At the rev-vdW-DF2 level, Ru(acac)2(CO)2 adsorbed on Ru(0001) precovered with 5.0 O per nm² (1.59 nm² cell, acac: acetylacetonate) shows a shortest ruthenium-ruthenium bond from adsorbate to surface of 2.90 Å, a closest O(ads)–Ru(surf) contact of 2.09 Å, a closest C(ads)–Ru(surf) contact of 1.93 Å, a closest H(ads)–Ru(surf) contact of 1.92 Å, a maximum C-C bond length within the adsorbate of 1.50 Å and a max. Ru-O bond length (adsorbate) of 2.15 Å.